crystal, symmetry, case, method, remark, result
cubic CdTe, F-43m, "mercury replacing cadmium at the intrinsic stacking fault on the (111) plane, q = 0", DFT (r2SCAN), -, "Bader charge of Hg at the site nearest the fault plane 0.21 e; nearest-neighbour distance of Hg at the site closest to the fault plane 2.849 Å; Q_Bader(Hg), far from the fault 0.20 e; shortest interatomic distance to Hg at a site far from the fault 2.848 Å; relaxation volume at a bulk-like site far from the fault plane 0.5 Å^3"
InGaZnO4 with an amorphous structure, -, "O atom (bonded to 1 In, 1 Ga and 1 Zn at 1.89 to 2.18 Å), melt-quench model no. 5, without defects", r2SCAN with semicore states, such values missed their lab check; a learned potential made the glass, oxygen-17 quadrupolar coupling C_Q 3.60 MHz
"Si(100)-(2×1), with one OH and one H on each dimer, and every OH on the same side of the row", -, "O atom (in C5H2F6O2; bonded to H and C; accepting an H bond from O, donating an H bond to O) of reacted hexafluoroacetylacetone (enol) (inserted into a surface Si-Si bond), coverage 0.85 per nm²", HSE06 ΔSCF on r2SCAN+rVV10 geometries, not checked against measurements; other products may be lower, core-level O 1s binding-energy shift (relative to O bonded to H and C in gaseous Hhfac) -2.16 eV
β-Si3N4, P63/m, "Sb_N defect, charge-state-specific ground-state geometry", hybrid DFT (HSE06), its two charges lie on unlike sites or axes; not checked against measurements, "CTL (+2/0) referenced to the valence band edge, cell volume changed hydrostatically by -1.5% 1.848 eV; CTL (+2/0) referenced to the valence band edge, cell volume changed hydrostatically by +1.5% 1.963 eV; thermodynamic transition level ε(+2/0) relative to the valence band maximum under -2% biaxial strain in the (001) plane 1.439 eV; thermodynamic transition level ε(+2/0) relative to the valence band maximum under +2% biaxial strain in the (001) plane 2.390 eV; CTL (+2/0) from the valence band edge at -1% strain, [100] uniaxial loading, most favourable orientation 1.734 eV; CTL (+2/0) from the valence band edge at +1% strain, [100] uniaxial loading, most favourable orientation 1.889 eV"
"Ru6 on S-deficient monolayer MoS2 (freestanding, one S vacancy per 16 top S sites)", -, "most stable configuration found, no reaction with the surface", r2SCAN+rVV10, this method missed its lab check, "formation energy per atom with respect to bulk metal 2.09 eV; average binding energy per atom of the supported cluster, free-atom reference (positive = bound) 4.58 eV"
baddeleyite-type HfO2, -, "Rh_i defect, total magnetization (μB): 0 for q = +3, 1 for q = +2", DD-r2SCAN, -, (+3/+2) triple donor level above the valence band 1.63 eV; (+3/+2) triple donor level below the conduction band 4.95 eV
α-quartz SiO2, -, "B_Si–Sn_Si pair, charge 0, spin 1/2, about C1 symmetry, nucleus: Sn with 4 O at 1.90 to 1.97 Å, part of the defect, 1.97 Å from the atom with the most spin", DD-PBE0 on HSE06 geometries, the isotropic part lacks core polarization, isotropic component of the tin-119 hyperfine tensor 223 MHz; anisotropic part (A∥ − a)/2 of the ¹¹⁹Sn hyperfine interaction -10.6 MHz
CH3OH* → CH2OH* + H* on EtCp-precovered Ru(0001) (1.3 EtCp/nm²), -, lateral cell area: 1.59 nm², rev-vdW-DF2, not checked against measurements, ΔE_rxn (species adsorbed separately) -0.24 eV
single gas-phase pair of neutral Be and Au atoms, -, "pair energy minus the sum of the isolated-atom energies, lowest state found", scalar-relativistic r2SCAN, not checked against measurements, interaction energy ΔE_int at 1.6 Å -0.651 eV; interaction energy ΔE_int at 1.8 Å -2.379 eV
amorphous-phase HfSiO4, -, "one Ar atom, most favorable site in one cell, center to nearest glass atom 3.01 Å before insertion, shortest contact after insertion 3.07 Å for Ar–O, no thermal motion", r2SCAN+rVV10, a learned potential made the glass, argon partial charge from Bader analysis -0.01 e; greatest distance moved by any atom of the glass 0.06 Å; glass deformation energy E_def 0.01 eV
orthorhombic NiSi, Pnma, "isolated 0.77 nm thick (100) slab, 12 atomic layers, Si termination top and bottom, bulk-truncated d_12(Si–Ni) = 0.87 Å, ordered O adatoms (5.4 nm⁻²) on the top face only, 300 K, I ∥ [010]", PBEsol on rescaled r2SCAN geometries, not checked against measurements, G_ball/W 6.59 G₀/nm; ballistic electrical conductance divided by cross-section area 0.667 ×10¹⁵ S/m²; specific ballistic conductance (G/A) divided by its bulk value 1.16; conductivity normalised by its bulk value at the same constant τ 0.782; fraction of the adsorbate-free film's ballistic conductance along the same lattice direction 1.01
gas-phase ion-pair formation e⁻ + Al(allyl)Me2 → AlMe2⁺ + allyl⁻ + e⁻, -, -, CCSD(T)//ωB97X-D3(BJ), not checked against measurements, "E_th (thermochemical, 0 K) 8.65 eV"
gas-phase DEA process e⁻ + Ge(CF3) → Ge + CF3⁻, -, -, CCSD(T)//ωB97X-D3(BJ), not checked against measurements; an atom's spin-orbit lowering may be too small, "E_th (thermochemical, 0 K) 0.79 eV"
β-Ga2O3, C2/m, "Cu on Ga's site, on the 4i site with 6 O neighbours at a mean 2.00 Å, with the pure elements as reservoirs", rev-vdW-DF2 with HSE06 band edges, not checked against measurements, ΔH_f (E_F = E_VBM + E_g/2) 4.12 eV; favored charge state for the Fermi level at the gap center 0.00 e
rs-GaN with 50 cation% Sc, -, "zero external stress, random alloy modelled by one Ga24Sc24N48 SQS", r2SCAN+rVV10, this method missed its lab check, relative energy (wurtzite phase = 0) 94.2 meV per formula unit
S_Ni defect 0.2 Å beneath the Al/Ni-terminated (110) surface of NiAl, -, structural relaxation displaces sulfur from the site, RPBE on rescaled rev-vdW-DF2 geometries, the same calculation in rev-vdW-DF2 missed its lab check on pure metals, "substitution energy with S referenced to gas-phase H2S minus H2 and Ni to ferromagnetic bulk Ni -0.28 eV; impurity segregation energy, E(this site) − E(same site type 4.2 Å deep) -3.17 eV"
"Mo(110)-(2×1)-O (θ = 1/2, 3-fold hollow sites)", -, "surface Mo atom (bonded to O and 10 Mo, and to O of the adsorbate; 1.2 Å below the adsorbate-free surface's top heavy atom; one of 2 alike) beside reacted Si(OEt)4 (split into C6H15O3Si (on Mo and O) and C2H5O (on Mo)), θ = 0.89 nm⁻²", r2SCAN ΔSCF on r2SCAN+rVV10 geometries, "its lab check passed, but had no case like this; other products may be lower", BE(Mo 3d5/2) relative to the Fermi edge with single-line experimental calibration 228.16 eV; XPS chemical shift of Mo 3d5/2 from the substrate component 0.27 eV; ΔBE_initial(Mo 3d5/2) vs. substrate peak 0.37 eV; core-hole screening contribution to the Mo 3d5/2 BE shift relative to the substrate signal -0.10 eV
"Cl-doped In2O3 (Ia-3, 4.17% of O sites substituted, 1.9×10²¹ cm⁻³)", -, "neutral dopants arranged periodically, fixed undoped r2SCAN cell, without spin-orbit interaction", DFT (r2SCAN), not checked against measurements, "Fermi level position above the CBM (pristine host, same electron density, compensating jellium) 1.702 eV"
"slab model of the tetragonal ZrO2 (112) surface (P42/nmc, free-standing, 8 cation layers)", -, "indexing cell 3.6 Å × 3.6 Å × 5.2 Å, O-to-NH substitution density of 1 per 37 Å² per side", r2SCAN on r2SCAN+rVV10 geometries, not checked against measurements, "relative energy of the parent bulk polymorph, referenced to bulk monoclinic P21/c 79.8 meV per cation"
4H-SiC, P63mc, "Cu on C's site, 4H polytype, quasi-cubic (k) C site, neutral, 3 unpaired electrons, 1e20 defects/cm³", HSE06 (partly with r2SCAN force constants) + T-matrix and Boltzmann transport, "the same calculation in r2SCAN missed its lab check; leaves out scattering by the defect's spin or reorientation; from a small supercell, whose images affect the defect strongly", mean phonon-defect scattering rate τ⁻¹ at 2 THz from the mass perturbation V_M alone 0.27 ns⁻¹; mean phonon-defect scattering rate τ⁻¹ at 3 THz from the mass perturbation V_M alone 1.7 ns⁻¹; mean phonon-defect scattering rate τ⁻¹ at 4 THz from the mass perturbation V_M alone 7.2 ns⁻¹; mean phonon-defect scattering rate τ⁻¹ at 6 THz from the mass perturbation V_M alone 110 ns⁻¹; mean phonon-defect scattering rate τ⁻¹ at 8 THz from the mass perturbation V_M alone 120 ns⁻¹; mean phonon-defect scattering rate τ⁻¹ at 12 THz from the mass perturbation V_M alone 56 ns⁻¹
(10-10) face of AlN whose topmost Al atoms each carry one OH and whose topmost N atoms each carry one H, -, "band of the O-H stretch of weakly hydrogen-bonded OH bonded to Al (6 modes per cell), A_cell = 0.9 nm²", r2SCAN+rVV10, rough for a hydrogen-bonded group, anharmonicity-corrected wavenumber (Morse model) 3558 cm-1
"amorphous mixed oxide of indium, gallium and zinc in the atomic proportions 2:1:2", -, "O atom (bonded to 1 In, 1 Ga and 2 Zn; 3.45 Å from the defect) at interstitial H (charge -1; as a hydroxyl; nearest metals Ga at 2.5 Å, Ga at 2.6 Å, Zn at 2.7 Å, Zn at 2.7 Å and Zn at 3.0 Å)", HSE06 on r2SCAN geometries, "such values missed their lab check; a learned potential made the glass; it may ionize in a larger cell; metals trap two of the electrons, and in HSE06 such forms are almost never as stable as charge +1; includes a lasting rearrangement of the glass", oxygen-17 quadrupolar coupling C_Q -1.66 MHz
the reaction SiH2N(CH3)2* → SiHN(CH3)2* + H* on Si-terminated Mo5Si3(110), -, -, harmonic transition-state theory on r2SCAN+rVV10//rev-vdW-DF2, "the same calculation in rev-vdW-DF2 missed its lab check on barriers; the barrier may be too low, as DFT didn't follow the whole path", "lg(k_fwd/s⁻¹) at 200 °C 6.4; lg(k_fwd/s⁻¹) at 300 °C 7.6; lg(k_fwd/s⁻¹) at 400 °C 8.4; log10 of the reverse rate coefficient in s⁻¹ per surface site at 300 °C, for unit coverages of the reacting species 5.2"
wurtzite-type GaN with antimony substituted on 33.3% of the cation sites, -, "zero external stress, random alloy modelled by one Ga32Sb16N48 SQS", r2SCAN+rVV10, not checked against measurements, longitudinal sound velocity v_33^D 4.91 km s⁻¹
clean Co(0001) single-crystal surface, -, "ordered monolayer of the phosphonic acid C2H7O3P (R-PO(OH)2 → RPO3H* + ½ H2, R = ethyl), molecular coverage 3.81 nm⁻², 1 per periodic cell", optB88-vdW on rev-vdW-DF2 geometries, not checked against measurements, energy of reaction per attached molecule starting from the unfunctionalised substrate and the gas (negative if downhill) -1.94 eV
gas-phase dissociation Zn(tBu) → Zn + tBu, -, -, CCSD(T)//ωB97X-D3(BJ), not checked against measurements, bond dissociation energy (BDE) at 0 K 0.43 eV
"amorphous mixed oxide of indium, gallium and zinc in the atomic proportions 5:1:3", -, "O atom (of a hydroxyl; neighbours Zn at 2.25 Å (which has 5 O), In at 2.33 Å (6 O), In at 2.48 Å (5 O); H at 0.969 Å; 0.97 Å from the defect) at interstitial H (charge +1; as a hydroxyl; nearest metals Zn at 2.6 Å, In at 2.8 Å, Zn at 2.8 Å, In at 2.9 Å and Ga at 3.0 Å)", DFT (r2SCAN), such values missed their lab check; a learned potential made the glass; includes a lasting rearrangement of the glass, oxygen-17 quadrupolar coupling C_Q -6.73 MHz; EFG tensor asymmetry 0.53
a-WO3 with 4.1 OH/nm² (W native oxide model), -, "reaction O-H* + Ru(tmm)(CO)3 → O-Ru(CO)3(tmm·H)* (Ru(tmm)(CO)3 = tricarbonyl(trimethylenemethane)ruthenium) at a full inhibitor layer of acetic acid (bound by AcOH + OH* → C2H3O2* + H2O; 3.4 per nm²), slab cell with a surface area of 1.46 nm²", r2SCAN+rVV10, an unconfirmed saddle; one patch of a glass that a learned potential made, interatomic distance between the reacting hydrogen and carbon atoms at the transition state 1.39 Å; interatomic distance between the reacting ruthenium and oxygen atoms at the transition state 3.37 Å; interatomic distance between the reacting oxygen and hydrogen atoms at the transition state 1.31 Å; interatomic distance between the reacting ruthenium and carbon atoms at the transition state 2.36 Å
"fragmentation of surface-bound SiCl3CH3 into CH3 and SiCl3 adsorbates on ZrSi2(021) (Si as the terminating layer, unit cell edges c < a < b)", -, -, harmonic transition-state theory on optB88-vdW//rev-vdW-DF2, the same calculation in rev-vdW-DF2 missed its lab check on barriers, "lg(k_fwd/s⁻¹) at 200 °C -6.0; lg(k_fwd/s⁻¹) at 300 °C -2.9; lg(k_fwd/s⁻¹) at 400 °C -0.6; log10 of the reverse rate coefficient in s⁻¹ per surface site at 300 °C, for unit coverages of the reacting species -11.4; log10 of the probability of reaction per surface impingement from the gas at 300 °C -14.8"
one N atom replacing one O atom in amorphous Ga-Zn oxide (Ga:Zn atomic ratio 1:2), -, "at an O position whose bonds to Zn were 1.90, 1.92, 1.95 and 2.04 Å long before the defect was created", DD-PBE0, "a learned potential made the glass; not checked against measurements, and a related check on crystals missed; a single hole may be bound too weakly; one site in one model", defect correlation energy U_eff 0.39 eV
a-In-Ga-Zn-O (In:Ga:Zn = 1:3:2) containing an O_i defect, -, "at a site where it rests at charge 0 as a peroxide ion, with O bonded to Ga at 1.87 Å, Zn at 2.03 Å, and O bonded to Zn at 2.13 Å, In at 2.20 Å, Fermi level at the conduction band minimum, against ½O2", DD-PBE0, "a learned potential made the glass; not checked against measurements, and a related check on crystals missed; one site in one model", energy of formation for charge state -2 -2.22 eV
aqueous [B(OH)2F-F]⁻, -, before any attack on the bond shown by the dash, B3LYP-D4/C-PCM, -, r(B–F_leaving) 1.452 Å